DFT results

Q: What does PET-MAD-S 1.6 (machine-learned potential) give for Sc3Sb2Te (space group C2/m)?
A: The lowest optical phonon at the zone centre (negative if imaginary) is 58.41 cm⁻¹.

Task: estimate the DFT-r2SCAN result for Y at the La position (YLa) in La2Au3GaAl4 (space group C222) (1 out of 6).
Answer: lattice constant a 6.203 Å, lattice constant b 6.231 Å, lattice constant c 10.57 Å, mean distance from the doped site to its 16 nearest neighbours 3.374 Å and change in volume per atom -1.091 %

Q: What does DFT-r2SCAN give for gurimite (Ba3V2O8)?
A: The lattice constant a is 5.793 Å and the lattice constant c is 21.34 Å.
When it is measured, a = 5.78, c = 21.34 Å (single crystal, 298 K).

Q: What does HSEsol give for a free-standing 2D crystal of BiTeSe4 (space group P-1) (3 layers thick)?
A: The work function is 6.1 eV.

Q: What does GW (G0W0 from r²SCAN) give for the (100) facet of Ca2HfO4 (space group Pbam) (d_slab = 5.7 Å)?
A: The calculated band gap is 3.7 eV.

Q: What does DFT-PBEsol give for Al at the Ni position (AlNi) in HfNi2Si2 (space group I4/mmm) (1 out of 10)?
A: The density of states within about 0.4 eV of the Fermi level is 0.438 states/eV per atom.

Task: estimate the DFT-r2SCAN result for Se at the Br position (SeBr) (site 2 of 2) in Fr5AuBr4 (space group Fmmm) (1 out of 12).
Answer: net spin moment of the cell 1 μB

Q: What does DFT (LDA) give for the (311) facet of body-centered cubic Au (d_slab = 12.2 Å) (remark: doubtful: it includes the strain energy of another functional's geometry)?
A: The surface energy is 1.1 J/m2.
In the lab, Au (Fm-3m) shows a mean surface energy of 1.4 J/m² (solid-vapor).